Computed values

Mn8CuY7Te8O48 (P1, No. 1) by r2SCAN+U => cell volume per atom 12.3 Å³ per atom
TiTe5 (Cmcm, No. 63) by vdW-DF3-opt2 => cell volume per atom 31.2 Å³ per atom
Ag8NbB7C32N32 (R3, No. 146) by DFT-r2SCAN => cell volume per atom 18.9 Å³ per atom
SnTi2CaO6 (Pmn2_1, No. 31) by DFT-r2SCAN => cell volume per atom 11.9 Å³ per atom
SnNiS (P2_13, No. 198) by DFT-r2SCAN => cell volume per atom 17.0 Å³ per atom
V2HfO6 (P4_2/mnm, No. 136) by r2SCAN+U => cell volume per atom 10.7 Å³ per atom
AuPd2Hf2 (Cmcm, No. 63) by DFT (LDA) => cell volume per atom 17.1 Å³ per atom
Fe31Ge (Fm-3m, No. 225) by DFT-r2SCAN => cell volume per atom 11.8 Å³ per atom